DFT results

According to HISS, a neutral copper-on-arsenic antisite (next to 3 Cu) in As2 Cu1 Ni1 Sr2 (P-6m2, No. 187) (24-atom supercell) (remark: doubtful) has a mean density of states in a window of roughly ±0.4 eV centred on EF of 0.192 states/eV per atom. According to HISS, the (100) surface of ScCoC2 (P4/nmm) (8.3 Å film) (remark: doubtful: it includes the strain energy of another functional's geometry) has a γ_surf of 2.4 J m⁻². At the MS-B86bl level, the Ca1 La2 Pt2(100) surface (P4/mbm, No. 127) (4.0 Å thick film) shows a theoretical band gap Eg of 0.0 eV. At the r²SCAN+D3(BJ) level, AuGaS2 (Ibam) shows a bulk modulus of 33 GPa. According to HSE06, Br6 Li1 Rb1 Sn1 (P312, No. 149) has a V/N of 36 Å³ per atom. According to r2SCAN, Cu2 Ni1 Sc3 (Cmmm, No. 65) has a unit-cell parameter a of 4.535 angstrom, a unit cell dimension b of 13.56 angstrom and a cell length c of 3.216 angstrom. At the PBEsol level, an arsenic-for-germanium substitution (site 2 of 6) in C1 Ge6 Si5 (Pm, No. 6) (1 out of 12) shows a mean density of states in a window of roughly ±0.4 eV centred on EF of 0.135 states/eV per atom. According to HSE06, a neutral missing carbon atom in C1 Hf1 Zr1 (P3m1, No. 156) (pure-element reservoirs, 27-atom supercell) (remark: doubtful: it includes the strain energy of another functional's geometry) has a formation energy E_f of 2.8 eV. At the HISS level, an aluminum-for-silicon substitution in Cu2 Ge1 La1 Si1 (I4mm, No. 107) (1 out of 5) shows a mean density of states in a window of roughly ±0.4 eV centred on EF of 0.245 states/eV per atom. According to r2SCAN, As4 Ga5 In1 P2 (Pm, No. 6) has a ΔEf of -0.4 eV per atom. According to r²SCAN+D3(BJ), TiV2Se6 (C2/m) has a mean density of states in a window of roughly ±0.2 eV centred on EF of 0.297 states/eV per atom, a spin polarization near the Fermi level of 63.38 % and a largest single-site spin moment (m_max) of 1.346 μB. According to LDA, a neutral scandium-on-indium antisite (site 1 of 2) in In2 N6 Sc3 Y1 (P3m1, No. 156) (pure-element reservoirs, 48-atom supercell) (remark: doubtful: it includes the strain energy of another functional's geometry) has a formation energy E_f of -4.3 eV.